DFT results

Within r²SCAN+rVV10, tetragonal P42/nmc ZrO2 with Ti substituting 6.25% of the cations (clamped to the polar phase's (111) plane at -3% biaxial strain, in its own lowest orientation, one quasi-random Zr30Ti2O64 cell) (remark: the tetragonal cell is distorted, and is tetragonal only on average) is found to have a mean Bader charge of Ti of 2.34 e, a mean Bader charge of Zr of 2.69 e and a mean Bader charge of O of -1.33 e.

Within DFT (PBEsol), the polar Pca2₁ phase of Hf0.5Zr0.5O2 with 3.12 cat.% Ti (stress-free, one quasi-random Zr16Hf15TiO64 cell, single domain, axis 1 the long one and 3 along the polarization as counted from fluorite) (remark: not checked against measurements) is found to have an elastic constant C11 of 361 GPa, an elastic constant C22 of 382 GPa, an elastic constant C33 of 371 GPa, an elastic constant C23 of 124 GPa, an elastic constant C13 of 106 GPa and an elastic constant C12 of 140 GPa.

The solute element Mo at the (0001)-oriented free surface of elemental ruthenium in P63/mmc (unreconstructed, with the A step (close-packed, with a square microfacet), on the vicinal (01-19) surface with terraces 10.5 Å wide on average, between A and B steps in turn, one Mo per 8.1 Å of step) was studied in r²SCAN+rVV10 on rescaled PBEsol geometries (remark: not checked against measurements), where its binding energy to the step (from its best terrace site to its best step site, positive if it gathers at steps) equals 0.18 eV, its change in the step energy per length (on moving the Mo from the terrace to the step) equals -22 meV/Å, its log10 of the ratio of its best step site's occupancy to its best terrace site's (dilute Boltzmann estimate at 25 °C) equals 3.0, its log10 of the ratio of its best step site's occupancy to its best terrace site's (dilute Boltzmann estimate at 200 °C) equals 1.9 and its log10 of the ratio of its best step site's occupancy to its best terrace site's (dilute Boltzmann estimate at 400 °C) equals 1.3.

The initial uptake of HfCl4 after the inhibitor trimethoxy(phenyl)silane (100 Pa; a layer with a one-molecule gap in each cell wherever it stays) on bare W(110) versus amorphous Si3N4 with 4.3 NH2 and 4.3 NH per nm² (precursor at 10 Pa) was studied in transition-state theory on rev-vdW-DF2//r²SCAN+rVV10 (no better than guessing on published processes) (remark: this method missed its lab check on sticking probabilities; first steps on ideal surfaces, not a film's selectivity; one patch of a glass that a learned potential made; the slab has a lower form; this approach missed its lab check on selectivity; uptake on Si3N4 may be too high; uptake on W(110) may be too high), where its log10 of the uptake rate on W(110) over that on Si3N4 (150 °C) equals 0.0, its log10 of the uptake rate on W(110) over that on Si3N4 (250 °C) equals 0.0 and its log10 of the uptake rate on W(110) over that on Si3N4 (350 °C) equals 0.0.

An O atom (of a hydroxyl; neighbours Zn at 2.02 Å (which has 4 O), In at 2.23 Å (6 O), In at 2.50 Å (6 O); H at 0.993 Å; 0.99 Å from the defect) at interstitial H (charge +1; as a hydroxyl; nearest metals Zn at 2.1 Å, Zn at 2.4 Å, In at 2.6 Å, In at 2.7 Å and Zn at 2.7 Å) in amorphous In-Zn-O with In:Zn = 1:3 was studied in LAK with a full core hole on r²SCAN geometries (remark: such values missed their lab check; a learned potential made the glass; includes a lasting rearrangement of the glass), where its shift of the onset of the O K-edge absorption (relative to the same atom without the defect) equals 1.26 eV and its shift of the centroid of the O K-edge absorption (relative to the same atom without the defect) equals 0.78 eV.

Within RPBE, F migration by the interstitial mechanism in fcc Ir in Fm-3m (path: the lowest for long-range travel) (remark: the same calculation in PBEsol missed its lab check) is found to have a migration volume (positive if pressure raises the barrier) of 0.2 Å³, a slope of the migration barrier with tensile biaxial strain in the (111) plane (minimum over orientations) of -19 meV/%, a slope of the migration barrier with tensile biaxial strain in the (111) plane (maximum over orientations) of 9 meV/%, a slope of the migration barrier with tensile strain under uniaxial stress along [100] (minimum over orientations) of -17 meV/% and a slope of the migration barrier with tensile strain under uniaxial stress along [100] (maximum over orientations) of 30 meV/%.

polar orthorhombic (Pca21) Hf0.5Zr0.5O2 with Ga on 6.25% of the cation sites and compensating vacancies on 1.56% of the O sites ((001) film at 0% biaxial strain, one quasi-random Hf15Zr15Ga2O63 cell, uniform polarization reversal with the polar and spacer layers swapping roles) was studied in r²SCAN+rVV10, where its mean travel of the anions relative to the cations equals 0.488 Å and its effective charge of an anion over its travel equals -1.96 e.

SH⁻ formation from gaseous Nb(SH)5 by electron-induced ion-pair dissociation, leaving Nb(SH)4⁺ was studied in ωB97M-V//ωB97X-D3(BJ) (remark: not checked against measurements), where its thermochemical threshold energy at 0 K equals 7.01 eV.

the aqueous cleavage of the Si-Si bond of Si(SiH3)(OH)2-SiH3 (a cluster model of silicon) by HF with H3O⁺ (3 further explicit waters, etchant at 1 mol/L, its parts already together, associative path) was studied in r²SCAN-D4/SMD//B3LYP-D4 (remark: this method missed its lab check), where its Gibbs energy of the reactant complex relative to the separated reactants (25 °C) equals 21.1 kJ/mol, its Gibbs energy of the first transition state relative to the separated reactants (Si-F forms and H transfer, 25 °C) equals 75.5 kJ/mol, its Gibbs energy of the intermediate relative to the separated reactants (adduct, 25 °C) equals 60.0 kJ/mol, its Gibbs energy of the second transition state relative to the separated reactants (Si-Si breaks and 2 H transfers, 25 °C) equals 91.8 kJ/mol and its Gibbs energy of the product complex relative to the separated reactants (25 °C) equals -97.1 kJ/mol.

the aqueous species AsO2(OH)2⁻ (tetrahedral, singlet) was studied in B3LYP-D4/C-PCM with no outer waters, where its highest harmonic wavenumber equals 3749 cm-1.

Within RPBE//rev-vdW-DF2, the surface reaction CH3C(CH2)N* + O* ⟶ CH3C(CH)N* + OH* on the Mo(110) slab (remark: not checked against measurements) is found to have a reaction energy (each species adsorbed separately) of 0.72 eV.

gaseous TaF4(NHtBu)⁻ (doublet, anion of: (tert-butylamido)tetrafluorotantalum) was studied in ωB97X-D3(BJ), where its zero-point energy equals 3.962 eV.

The band of the antisymmetric Ge-H stretch of GeH3 bonded to Si (4 modes per cell) at the reacting site after the step Ge2H6(g) → GeH3* + GeH3* (at the two atoms of one dimer (bare Si and bare Si)) on H/Si(001)-(2×1) (fully covered apart from the reacting sites) (2.4 nm² cell) was studied in r²SCAN+rVV10 (remark: not checked against measurements; this method's intensities are noisy on Si and Ge, and weak ones by twofold or more; the product may have lower forms), where its infrared intensity (per cell, field normal to the surface) equals 17 km/mol.

O_i in a-InGaZnO4 (quench rate 3 K/ps) (at a site where it rests at charge 0 as a peroxide ion, with O bonded to Zn at 1.97 Å, Ga at 2.11 Å, In at 2.29 Å, and O bonded to Zn at 2.08 Å, Zn at 2.14 Å, Fermi level at the conduction band minimum, against ½O2) was studied in HISS (remark: a learned potential made the glass; not checked against measurements, and a related check on crystals missed; one site in one model; includes a lasting rearrangement of the glass), where its formation energy (charge 0) equals 1.18 eV.

Within BEEF-vdW on rescaled rev-vdW-DF2 geometries, Ti in place of one Si atom 6.1 Å below the Si-terminated CoSi2(111) surface (remark: the same calculation in rev-vdW-DF2 missed its lab check on pure metals; the thin clean slab is slightly more stable with its upper planes slid) is found to have a substitution energy (Ti taken from solid Ti, Si returned to solid Si) of -0.16 eV.

cleavage of the ReI2–I bond in gas-phase ReI3 was studied in CCSD(T)//ωB97X-D3(BJ) (remark: not checked against measurements), where its bond dissociation energy at 0 K equals 2.01 eV.